Relaxed structures from a DFT study of these cases, among others:
- a parallel bilayer of Sb2Te3 in AbCaB CaBcA stacking; sites lettered from the bottom, anions in capitals
- a parallel bilayer of Sb2Te3 in AbCaB AbCaB stacking; sites lettered from the bottom, anions in capitals
- a parallel bilayer of Sb2Te3 midway between AbCaB CaBcA and AbCaB AbCaB stacking; sites lettered from the bottom, anions in capitals
- a parallel bilayer of Sb2Te3 in AbCaB BcAbC stacking; sites lettered from the bottom, anions in capitals
- a parallel bilayer of Sb2Te3 sliding from AbCaB CaBcA to AbCaB AbCaB stacking; sites lettered from the bottom, anions in capitals
- a parallel bilayer of Sb2Te3 with its upper layer shifted 1/6 of the cell's long diagonal from AbCaB BcAbC stacking; sites lettered from the bottom, anions in capitals
- a parallel bilayer of Sb2Te3 with its upper layer shifted 5/12 of the cell's long diagonal from AbCaB BcAbC stacking; sites lettered from the bottom, anions in capitals
- a parallel bilayer of Sb2Te3 with its upper layer shifted 7/12 of the cell's long diagonal from AbCaB BcAbC stacking; sites lettered from the bottom, anions in capitals

They can include metastable forms, forms that only their symmetry keeps from distorting, and reference structures, such as a clean host or a free molecule. Many lattices were held, and may come from another functional.

A free-standing sheet (2 Sb and 3 Te atoms), relaxed in r2SCAN+rVV10 with the lattice free:
5
Lattice="3.6917 -2.1314 0 3.6917 2.1314 0 0 0 22" pbc="T T F"
Te 0 0 7.308
Sb 2.461 0 9.009
Te 4.922 0 11
Sb 0 0 12.991
Te 2.461 0 14.692

A free-standing sheet (4 Sb and 6 Te atoms), relaxed in r2SCAN+rVV10:
10
Lattice="3.6917 -2.1314 0 3.6917 2.1314 0 0 0 32" pbc="T T F"
Te 0 0 6.63
Sb 2.461 0 8.331
Te 4.922 0 10.321
Sb 0 0 12.31
Te 2.461 0 14.019
Te 2.461 0 17.981
Sb 4.922 0 19.69
Te 0 0 21.679
Sb 2.461 0 23.669
Te 4.922 0 25.37

A free-standing sheet (4 Sb and 6 Te atoms), relaxed in r2SCAN+rVV10 with the layers' lateral shift held:
10
Lattice="3.6917 -2.1314 0 3.6917 2.1314 0 0 0 32" pbc="T T F"
Te 0.003 0 6.813
Sb 2.486 0 8.513
Te 4.915 0 10.504
Sb 0.005 0 12.491
Te 2.436 0 14.201
Te 3.717 0 17.799
Sb 6.148 0 19.509
Te 1.238 0 21.496
Sb 3.667 0 23.487
Te 6.15 0 25.187

A free-standing sheet (4 Sb and 6 Te atoms), relaxed in r2SCAN+rVV10:
10
Lattice="3.6917 -2.1314 0 3.6917 2.1314 0 0 0 32" pbc="T T F"
Te 0 0 7.115
Sb 2.461 0 8.814
Te 4.922 0 10.804
Sb 0 0 12.79
Te 2.461 0 14.504
Te 4.922 0 17.496
Sb 0 0 19.21
Te 2.461 0 21.196
Sb 4.922 0 23.186
Te 0 0 24.885

A free-standing sheet (4 Sb and 6 Te atoms), relaxed in r2SCAN+rVV10 with the layers' lateral shift held:
10
Lattice="3.6917 -2.1314 0 3.6917 2.1314 0 0 0 32" pbc="T T F"
Te 0.004 0 7.05
Sb 2.446 0 8.749
Te 4.931 0 10.74
Sb 7.369 0 12.727
Te 2.478 0 14.44
Te 5.521 0 17.56
Sb 0.629 0 19.273
Te 3.068 0 21.26
Sb 5.553 0 23.251
Te 0.611 0 24.95

A free-standing sheet (4 Sb and 6 Te atoms), relaxed in r2SCAN+rVV10 with the layers' lateral shift held:
10
Lattice="3.6917 -2.1314 0 3.6917 2.1314 0 0 0 32" pbc="T T F"
Te 0.009 0 6.979
Sb 2.456 0 8.679
Te 4.931 0 10.67
Sb 7.364 0 12.657
Te 2.468 0 14.368
Te 6.146 0 17.632
Sb 1.25 0 19.343
Te 3.683 0 21.33
Sb 6.158 0 23.321
Te 1.221 0 25.021

A free-standing sheet (4 Sb and 6 Te atoms), relaxed in r2SCAN+rVV10 with the layers' lateral shift held:
10
Lattice="3.6917 -2.1314 0 3.6917 2.1314 0 0 0 32" pbc="T T F"
Te 0.008 0 6.977
Sb 2.466 0 8.678
Te 4.926 0 10.669
Sb 7.371 0 12.657
Te 2.457 0 14.367
Te 6.772 0 17.633
Sb 1.859 0 19.343
Te 4.303 0 21.331
Sb 6.763 0 23.322
Te 1.837 0 25.023

A free-standing sheet (4 Sb and 6 Te atoms), relaxed in r2SCAN+rVV10:
10
Lattice="3.6917 -2.1314 0 3.6917 2.1314 0 0 0 32" pbc="T T F"
Te 0 0 7.004
Sb 2.461 0 8.704
Te 4.922 0 10.695
Sb 0 0 12.682
Te 2.461 0 14.393
Te 0 0 17.607
Sb 2.461 0 19.318
Te 4.922 0 21.305
Sb 0 0 23.296
Te 2.461 0 24.996

A free-standing sheet (4 Sb and 6 Te atoms), relaxed in r2SCAN+rVV10 with the layers' lateral shift held:
10
Lattice="3.6917 -2.1314 0 3.6917 2.1314 0 0 0 32" pbc="T T F"
Te 7.374 0 6.797
Sb 2.44 0 8.498
Te 4.924 0 10.488
Sb 0.007 0 12.476
Te 2.482 0 14.186
Te 1.21 0 17.814
Sb 3.685 0 19.524
Te 6.151 0 21.512
Sb 1.251 0 23.502
Te 3.701 0 25.203

A free-standing sheet (2 Sb and 3 Te atoms), relaxed in r2SCAN+rVV10:
5
Lattice="3.6917 -2.1314 0 3.6917 2.1314 0 0 0 32" pbc="T T F"
Te 0 0 12.308
Sb 2.461 0 14.009
Te 4.922 0 16
Sb 0 0 17.991
Te 2.461 0 19.692

A free-standing sheet (2 Sb and 3 Te atoms), relaxed in rev-vdW-DF2 with the lattice free:
5
Lattice="3.7027 -2.1378 0 3.7027 2.1378 0 0 0 22" pbc="T T F"
Te 0 0 7.282
Sb 2.468 0 9.001
Te 4.937 0 11
Sb 0 0 12.999
Te 2.468 0 14.718

A free-standing sheet (4 Sb and 6 Te atoms), relaxed in rev-vdW-DF2:
10
Lattice="3.7027 -2.1378 0 3.7027 2.1378 0 0 0 33" pbc="T T F"
Te 0 0 7.142
Sb 2.468 0 8.86
Te 4.937 0 10.86
Sb 0 0 12.857
Te 2.468 0 14.588
Te 2.468 0 18.412
Sb 4.937 0 20.143
Te 0 0 22.14
Sb 2.468 0 24.14
Te 4.937 0 25.858

A free-standing sheet (4 Sb and 6 Te atoms), relaxed in rev-vdW-DF2 with the layers' lateral shift held:
10
Lattice="3.7027 -2.1378 0 3.7027 2.1378 0 0 0 33" pbc="T T F"
Te 0.007 0 7.334
Sb 2.495 0 9.051
Te 4.93 0 11.051
Sb 0.002 0 13.047
Te 2.44 0 14.779
Te 3.731 0 18.221
Sb 6.169 0 19.953
Te 1.241 0 21.949
Sb 3.676 0 23.949
Te 6.165 0 25.666

A free-standing sheet (4 Sb and 6 Te atoms), relaxed in rev-vdW-DF2:
10
Lattice="3.7027 -2.1378 0 3.7027 2.1378 0 0 0 33" pbc="T T F"
Te 0 0 7.674
Sb 2.468 0 9.389
Te 4.937 0 11.389
Sb 0 0 13.386
Te 2.468 0 15.125
Te 4.937 0 17.875
Sb 0 0 19.614
Te 2.468 0 21.611
Sb 4.937 0 23.611
Te 0 0 25.326

A free-standing sheet (4 Sb and 6 Te atoms), relaxed in rev-vdW-DF2 with the layers' lateral shift held:
10
Lattice="3.7027 -2.1378 0 3.7027 2.1378 0 0 0 33" pbc="T T F"
Te 0 0 7.604
Sb 2.447 0 9.32
Te 4.946 0 11.32
Sb 7.392 0 13.316
Te 2.493 0 15.054
Te 5.529 0 17.946
Sb 0.63 0 19.684
Te 3.076 0 21.68
Sb 5.575 0 23.68
Te 0.617 0 25.396

A free-standing sheet (4 Sb and 6 Te atoms), relaxed in rev-vdW-DF2 with the layers' lateral shift held:
10
Lattice="3.7027 -2.1378 0 3.7027 2.1378 0 0 0 33" pbc="T T F"
Te 0.009 0 7.514
Sb 2.461 0 9.231
Te 4.946 0 11.232
Sb 7.384 0 13.227
Te 2.479 0 14.962
Te 6.161 0 18.038
Sb 1.255 0 19.773
Te 3.693 0 21.768
Sb 6.179 0 23.769
Te 1.225 0 25.486

A free-standing sheet (4 Sb and 6 Te atoms), relaxed in rev-vdW-DF2 with the layers' lateral shift held:
10
Lattice="3.7027 -2.1378 0 3.7027 2.1378 0 0 0 33" pbc="T T F"
Te 0.01 0 7.502
Sb 2.474 0 9.22
Te 4.941 0 11.221
Sb 7.39 0 13.216
Te 2.464 0 14.95
Te 6.792 0 18.05
Sb 1.867 0 19.784
Te 4.315 0 21.779
Sb 6.783 0 23.78
Te 1.841 0 25.498

A free-standing sheet (4 Sb and 6 Te atoms), relaxed in rev-vdW-DF2:
10
Lattice="3.7027 -2.1378 0 3.7027 2.1378 0 0 0 33" pbc="T T F"
Te 0 0 7.522
Sb 2.468 0 9.24
Te 4.937 0 11.241
Sb 0 0 13.236
Te 2.468 0 14.97
Te 0 0 18.03
Sb 2.468 0 19.764
Te 4.937 0 21.759
Sb 0 0 23.76
Te 2.468 0 25.478

A free-standing sheet (4 Sb and 6 Te atoms), relaxed in rev-vdW-DF2 with the layers' lateral shift held:
10
Lattice="3.7027 -2.1378 0 3.7027 2.1378 0 0 0 33" pbc="T T F"
Te 7.393 0 7.31
Sb 2.447 0 9.028
Te 4.938 0 11.028
Sb 0.01 0 13.024
Te 2.491 0 14.756
Te 1.212 0 18.244
Sb 3.693 0 19.976
Te 6.17 0 21.972
Sb 1.256 0 23.972
Te 3.715 0 25.69

A free-standing sheet (2 Sb and 3 Te atoms), relaxed in rev-vdW-DF2:
5
Lattice="3.7027 -2.1378 0 3.7027 2.1378 0 0 0 33" pbc="T T F"
Te 0 0 12.782
Sb 2.468 0 14.501
Te 4.937 0 16.5
Sb 0 0 18.499
Te 2.468 0 20.218

A free-standing sheet (2 Sb and 3 Te atoms), relaxed in optB86b-vdW with the lattice free:
5
Lattice="3.6955 -2.1336 0 3.6955 2.1336 0 0 0 22" pbc="T T F"
Te 0 0 7.28
Sb 2.464 0 9.001
Te 4.927 0 11
Sb 0 0 12.999
Te 2.464 0 14.72

A free-standing sheet (4 Sb and 6 Te atoms), relaxed in optB86b-vdW:
10
Lattice="3.6955 -2.1336 0 3.6955 2.1336 0 0 0 33" pbc="T T F"
Te 0 0 7.141
Sb 2.464 0 8.861
Te 4.927 0 10.86
Sb 0 0 12.857
Te 2.464 0 14.589
Te 2.464 0 18.411
Sb 4.927 0 20.143
Te 0 0 22.14
Sb 2.464 0 24.139
Te 4.927 0 25.859

A free-standing sheet (4 Sb and 6 Te atoms), relaxed in optB86b-vdW with the layers' lateral shift held:
10
Lattice="3.6955 -2.1336 0 3.6955 2.1336 0 0 0 33" pbc="T T F"
Te 0.007 0 7.331
Sb 2.49 0 9.05
Te 4.921 0 11.05
Sb 0.002 0 13.045
Te 2.435 0 14.78
Te 3.724 0 18.22
Sb 6.158 0 19.955
Te 1.238 0 21.95
Sb 3.669 0 23.95
Te 6.152 0 25.669

A free-standing sheet (4 Sb and 6 Te atoms), relaxed in optB86b-vdW:
10
Lattice="3.6955 -2.1336 0 3.6955 2.1336 0 0 0 33" pbc="T T F"
Te 0 0 7.669
Sb 2.464 0 9.386
Te 4.927 0 11.386
Sb 0 0 13.382
Te 2.464 0 15.123
Te 4.927 0 17.877
Sb 0 0 19.618
Te 2.464 0 21.614
Sb 4.927 0 23.614
Te 0 0 25.331

A free-standing sheet (4 Sb and 6 Te atoms), relaxed in optB86b-vdW with the layers' lateral shift held:
10
Lattice="3.6955 -2.1336 0 3.6955 2.1336 0 0 0 33" pbc="T T F"
Te 0 0 7.599
Sb 2.443 0 9.316
Te 4.936 0 11.317
Sb 7.378 0 13.312
Te 2.488 0 15.052
Te 5.519 0 17.948
Sb 0.629 0 19.688
Te 3.071 0 21.683
Sb 5.564 0 23.684
Te 0.616 0 25.401

A free-standing sheet (4 Sb and 6 Te atoms), relaxed in optB86b-vdW with the layers' lateral shift held:
10
Lattice="3.6955 -2.1336 0 3.6955 2.1336 0 0 0 33" pbc="T T F"
Te 0.009 0 7.511
Sb 2.457 0 9.229
Te 4.936 0 11.229
Sb 7.37 0 13.225
Te 2.473 0 14.962
Te 6.15 0 18.038
Sb 1.252 0 19.775
Te 3.687 0 21.771
Sb 6.166 0 23.771
Te 1.223 0 25.489

A free-standing sheet (4 Sb and 6 Te atoms), relaxed in optB86b-vdW with the layers' lateral shift held:
10
Lattice="3.6955 -2.1336 0 3.6955 2.1336 0 0 0 33" pbc="T T F"
Te 0.01 0 7.5
Sb 2.469 0 9.219
Te 4.932 0 11.22
Sb 7.376 0 13.215
Te 2.459 0 14.951
Te 6.779 0 18.049
Sb 1.863 0 19.785
Te 4.307 0 21.78
Sb 6.77 0 23.781
Te 1.838 0 25.5

A free-standing sheet (4 Sb and 6 Te atoms), relaxed in optB86b-vdW:
10
Lattice="3.6955 -2.1336 0 3.6955 2.1336 0 0 0 33" pbc="T T F"
Te 0 0 7.52
Sb 2.464 0 9.24
Te 4.927 0 11.241
Sb 0 0 13.236
Te 2.464 0 14.971
Te 0 0 18.029
Sb 2.464 0 19.764
Te 4.927 0 21.759
Sb 0 0 23.76
Te 2.464 0 25.48

A free-standing sheet (4 Sb and 6 Te atoms), relaxed in optB86b-vdW with the layers' lateral shift held:
10
Lattice="3.6955 -2.1336 0 3.6955 2.1336 0 0 0 33" pbc="T T F"
Te 7.379 0 7.309
Sb 2.442 0 9.028
Te 4.929 0 11.028
Sb 0.01 0 13.024
Te 2.487 0 14.758
Te 1.209 0 18.242
Sb 3.685 0 19.976
Te 6.158 0 21.972
Sb 1.254 0 23.972
Te 3.708 0 25.691

A free-standing sheet (2 Sb and 3 Te atoms), relaxed in optB86b-vdW:
5
Lattice="3.6955 -2.1336 0 3.6955 2.1336 0 0 0 33" pbc="T T F"
Te 0 0 12.78
Sb 2.464 0 14.501
Te 4.927 0 16.5
Sb 0 0 18.499
Te 2.464 0 20.22

A free-standing sheet (2 Sb and 3 Te atoms), relaxed in LDA with the lattice free:
5
Lattice="3.6443 -2.1041 0 3.6443 2.1041 0 0 0 22" pbc="T T F"
Te 0 0 7.346
Sb 2.43 0 9.04
Te 4.859 0 11
Sb 0 0 12.96
Te 2.43 0 14.654

A free-standing sheet (4 Sb and 6 Te atoms), relaxed in LDA:
10
Lattice="3.6443 -2.1041 0 3.6443 2.1041 0 0 0 32" pbc="T T F"
Te 0 0 6.834
Sb 2.43 0 8.527
Te 4.859 0 10.487
Sb 0 0 12.445
Te 2.43 0 14.156
Te 2.43 0 17.844
Sb 4.859 0 19.555
Te 0 0 21.513
Sb 2.43 0 23.473
Te 4.859 0 25.166

A free-standing sheet (4 Sb and 6 Te atoms), relaxed in LDA with the layers' lateral shift held:
10
Lattice="3.6443 -2.1041 0 3.6443 2.1041 0 0 0 32" pbc="T T F"
Te 0.004 0 7.024
Sb 2.453 0 8.716
Te 4.853 0 10.676
Sb 0.003 0 12.632
Te 2.405 0 14.347
Te 3.669 0 17.653
Sb 6.071 0 19.368
Te 1.221 0 21.324
Sb 3.621 0 23.284
Te 6.07 0 24.976

A free-standing sheet (4 Sb and 6 Te atoms), relaxed in LDA:
10
Lattice="3.6443 -2.1041 0 3.6443 2.1041 0 0 0 32" pbc="T T F"
Te 0 0 7.378
Sb 2.43 0 9.067
Te 4.859 0 11.028
Sb 0 0 12.988
Te 2.43 0 14.716
Te 4.859 0 17.284
Sb 0 0 19.012
Te 2.43 0 20.972
Sb 4.859 0 22.933
Te 0 0 24.622

A free-standing sheet (4 Sb and 6 Te atoms), relaxed in LDA with the layers' lateral shift held:
10
Lattice="3.6443 -2.1041 0 3.6443 2.1041 0 0 0 32" pbc="T T F"
Te 0.001 0 7.308
Sb 2.407 0 8.998
Te 4.868 0 10.959
Sb 7.274 0 12.917
Te 2.458 0 14.642
Te 5.438 0 17.358
Sb 0.622 0 19.083
Te 3.029 0 21.041
Sb 5.489 0 23.002
Te 0.607 0 24.692

A free-standing sheet (4 Sb and 6 Te atoms), relaxed in LDA with the layers' lateral shift held:
10
Lattice="3.6443 -2.1041 0 3.6443 2.1041 0 0 0 32" pbc="T T F"
Te 0.011 0 7.216
Sb 2.422 0 8.908
Te 4.868 0 10.868
Sb 7.264 0 12.825
Te 2.441 0 14.546
Te 6.062 0 17.454
Sb 1.239 0 19.175
Te 3.635 0 21.132
Sb 6.081 0 23.092
Te 1.204 0 24.784

A free-standing sheet (4 Sb and 6 Te atoms), relaxed in LDA with the layers' lateral shift held:
10
Lattice="3.6443 -2.1041 0 3.6443 2.1041 0 0 0 32" pbc="T T F"
Te 0.011 0 7.199
Sb 2.434 0 8.892
Te 4.864 0 10.853
Sb 7.27 0 12.809
Te 2.427 0 14.529
Te 6.684 0 17.471
Sb 1.84 0 19.191
Te 4.247 0 21.147
Sb 6.677 0 23.108
Te 1.811 0 24.801

A free-standing sheet (4 Sb and 6 Te atoms), relaxed in LDA:
10
Lattice="3.6443 -2.1041 0 3.6443 2.1041 0 0 0 32" pbc="T T F"
Te 0 0 7.219
Sb 2.43 0 8.912
Te 4.859 0 10.874
Sb 0 0 12.829
Te 2.43 0 14.549
Te 0 0 17.451
Sb 2.43 0 19.171
Te 4.859 0 21.126
Sb 0 0 23.088
Te 2.43 0 24.781

A free-standing sheet (4 Sb and 6 Te atoms), relaxed in LDA with the layers' lateral shift held:
10
Lattice="3.6443 -2.1041 0 3.6443 2.1041 0 0 0 32" pbc="T T F"
Te 7.279 0 6.998
Sb 2.412 0 8.69
Te 4.86 0 10.651
Sb 0.01 0 12.608
Te 2.447 0 14.322
Te 1.197 0 17.678
Sb 3.635 0 19.392
Te 6.073 0 21.349
Sb 1.233 0 23.31
Te 3.654 0 25.002

A free-standing sheet (2 Sb and 3 Te atoms), relaxed in LDA:
5
Lattice="3.6443 -2.1041 0 3.6443 2.1041 0 0 0 32" pbc="T T F"
Te 0 0 12.346
Sb 2.43 0 14.04
Te 4.859 0 16
Sb 0 0 17.96
Te 2.43 0 19.654

A free-standing sheet (4 Sb and 6 Te atoms), relaxed in r2SCAN+rVV10 with the layers' lateral shift held:
10
Lattice="3.6917 -2.1314 0 3.6917 2.1314 0 0 0 32" pbc="T T F"
Te 3.7 2.123 6.903
Sb 2.456 -0.024 8.603
Te 4.929 0.004 10.594
Sb 7.368 0.004 12.581
Te 2.466 0.025 14.292
Te 6.148 0.508 17.708
Sb 1.246 0.529 19.419
Te 3.685 0.529 21.406
Sb 6.158 0.557 23.397
Te 1.223 0.541 25.097
